Calculated properties

RPBE on rescaled r²SCAN geometries gives interstitial F in TaB2 [P6/mmm] (under 1 bar each of HF and H2, if no compound forms) (remark: not checked against measurements; the real crystal is probably full of vacancies, unlike this ideal one) a log₁₀ c_eq (dissolved F atoms per host atom, T = 100 °C) of -90.7, a log₁₀ c_eq (dissolved F atoms per host atom, T = 400 °C) of -52.4 and a log₁₀ c_eq (dissolved F atoms per host atom, T = 800 °C) of -34.6.
optB88-vdW//rev-vdW-DF2 gives the step N2H4* → NH2NH* + H* on DMBD-precovered Ru(0001) (1.3 DMBD/nm²) (1.59 nm² cell, dmbd: 2,3-dimethylbutadiene) (remark: the same calculation in rev-vdW-DF2 missed its lab check on clean surfaces' barriers; the clean surface's cell may differ in width) a coverage-induced shift of the transition-state energy from its clean-surface value, both relative to the gas phase of 0.32 eV.
rev-vdW-DF2 on r²SCAN+rVV10 geometries gives the reaction Si-N + HBr → Si-Br + H-N of one molecule with one Si-N bond in amorphous silicon nitride with excess silicon and 13 at.% incorporated H (SiN:H, simulated as Si52N56H16) (lowest found in a search over such bonds) (remark: the same calculation in r2SCAN+rVV10 missed its lab check on reaction energies; the glass is a bond-switching model; the attacked bond doesn't fully break) a reaction energy ΔE referenced to the isolated molecule and the bare glass, negative if favorable of -0.68 eV.
PBEsol gives barium titanium oxide (BaTiO3) [P4mm] (tetragonal perovskite structure, in shear on (011) along [100], other stresses relaxed) (remark: the same calculation in r2SCAN missed its lab check; in r2SCAN the structure is unstable, or nearly so, even before it's strained; the structure may change to another form before the highest stress; earlier instabilities weren't tested) an ideal shear strength τ_max (first peak of true stress vs. strain) of 13.2 GPa.
rev-vdW-DF2 predicts that a bilayer of ZrSSe (S-Zr-Se from the bottom) on HfSe2 in AbC CbA stacking (sites lettered from the bottom, anions in capitals, strained to a common lattice) (remark: not checked against measurements) has a potential step (top vacuum minus bottom vacuum) of -116.5 mV.
optB86b-vdW on r²SCAN geometries gives a Na dopant on an Al site (Na_Al) in Mo3Al [Pm-3n] (remark: not checked against measurements) a solution energy of Na relative to bulk Na and bulk Al of 4.43 eV.
r2SCAN gives diffusion of the pair of substitutional Mg and a vacancy on Cu sites along the (211) twin boundary in θ-CuAl2 (remark: not checked against measurements; the defect's lowest form includes an antisite, and might come apart; a path might leave an antisite behind; a lower path may exist) a ΔE_m ([01-1]) of 1.84 eV, an in-plane migration barrier perpendicular to [01-1] of 1.84 eV, a lowest activation energy for migration along the boundary minus that in the bulk of 0.73 eV and a migration barrier in the easiest direction minus the bulk's, plus the segregation energy of -0.23 eV.
transition-state theory on rev-vdW-DF2//r²SCAN+rVV10 gives the reaction N-Zr(C5H5)(NMe2)2* + NH3 + NH3 → N-Zr(C5H5)(NH2)(NMe2)* + HNMe2 + NH3 (co-reactant's ligand exchange; following N-H* + ZrCp(NMe2)3 → N-Zr(C5H5)(NMe2)2* + HNMe2; the grafted Zr is bonded to one NH of the surface) on β-Si3N4(0001) with 6.0 NH2 and 6.0 NH per nm² (1.50 nm² cell) (remark: r2SCAN+rVV10 missed its lab check on barriers; the products lie above the transition state) a base-10 log of the elementary-step rate constant, in s⁻¹, from the adsorbed initial state at 100 °C of 4.0, a base-10 log of the elementary-step rate constant, in s⁻¹, from the adsorbed initial state at 200 °C of 5.6, a base-10 log of the elementary-step rate constant, in s⁻¹, from the adsorbed initial state at 300 °C of 6.6 and a base-10 log of the elementary-step rate constant, in s⁻¹, from the adsorbed initial state at 400 °C of 7.3.
r2SCAN predicts that cleavage along the (111) plane of aluminum nitride (AlN) [F-43m] (cut between atomic planes 1.89 Å apart, with Al outermost on one side and N on the other) (remark: on a k-mesh that may miss the band edges) has a calculated E_g (rigid opening δ = 0.15 Å) of 3.58 eV, a calculated E_g (rigid opening δ = 0.3 Å) of 3.04 eV, a calculated E_g (rigid opening δ = 0.45 Å) of 2.51 eV, a calculated E_g (rigid opening δ = 0.6 Å) of 2.01 eV, a calculated E_g (rigid opening δ = 0.8 Å) of 1.44 eV and a calculated E_g (rigid opening δ = 1.05 Å) of 0.91 eV.
PBEsol gives the band of the symmetric Si-C stretch of CH3 bonded to Si (mixed with the symmetric Si-O stretch of O bonded to two Si; one mode per cell) at the reacting site before the step O-SiMe3* + GaMe3 → O-GaMe2* + SiMe4 (earlier: SiMe3(NMe2) binds at O-H and loses NMe2 as HNMe2) on OH-terminated α-cristobalite SiO2(101) with 4.9 single Si-OH groups per nm² (1.6 nm² cell) (remark: not checked against measurements; less sure, as it couples to atoms that were held; rough, from few k-points) an in-plane IR intensity per cell (x + y) of 1.1 km/mol.
DD-PBE0 on HSE06 geometries predicts that the In-Li pair (In_Ga–Li_Ga) in gallium(III) nitride (GaN) (charge -1, spin 1/2, about Cs symmetry, nucleus: In with 4 N at 2.08 to 2.13 Å, part of the defect, 5.05 Å from the atom with the most spin) has a C_Q(¹¹⁵In) of -110 MHz and a local spin population from Voronoi analysis of 0.002 electrons.
r²SCAN+rVV10 gives a parallel bilayer of CdI2-type ZnCl2 on GaS midway between AbbA BcA and AbbA CaB stacking (sites lettered from the bottom, anions in capitals, strained to a common lattice) (remark: not checked against measurements) a total energy with respect to AbbA BcA stacking of 11.32 meV per unit cell, a vertical distance between the nearest atomic planes of adjacent layers of 3.260 Å and a potential step (top vacuum minus bottom vacuum) of 66.9 mV.
r²SCAN+rVV10 predicts that the ligand transfer Cl* + Zn(C2H5)2 → C2H5* + ZnCl(C2H5), which hands C2H5 to a top Cu atom (originally bonded to 3 Cl) on CuCl(110) (1.60 nm² cell) (remark: other bonds change too; the product has a lower form; the whole slab distorted, so it may not be the real surface) has a length of the newly formed C-Cu bond in the product of 2.00 Å.
r2SCAN predicts that an O atom (bonded to 2 In and 1 Ga; 3.96 Å from the defect) at an O vacancy with one H 2.2 Å away (charge -1; as H on metal; the missing O was bonded to 2 Ga and 1 Zn; the metals nearest to the vacant site are Ga at 1.6 Å, Ga at 1.6 Å, Zn at 2.1 Å, Ga at 3.2 Å and Zn at 3.4 Å) in InGaZnO4 quenched into the amorphous state at 3 K ps⁻¹ (remark: such values missed their lab check; a learned potential made the glass; metals trap two of the electrons, and in HSE06 such forms are almost never as stable as charge +1) has a ¹⁷O quadrupolar coupling constant C_Q of 5.71 MHz and an asymmetry η_Q of the quadrupole coupling tensor of 0.31.
optB88-vdW//rev-vdW-DF2 predicts that the reaction cyclo[CH(SiCl2)CHCHCHCH]* → cyclo[CH(SiCl)CHCHCHCH]* + Cl* on Si-terminated Mo5Si3(110) (remark: the same calculation in rev-vdW-DF2 missed its lab check; the barrier may be too low, as DFT didn't follow the whole path) has an E_a from the adsorbed reactant of 0.44 eV.
r2SCAN gives Be on Os's site in OsAl [Pm-3m] a Bader charge on Be of 0.57 e, an atomic magnetic moment of beryllium of 0 μB, a trace of the relaxation volume tensor of -1.3 Å^3, a d_min(Be-Al) of 2.63 Å and a d_min(Be-Os) of 2.97 Å.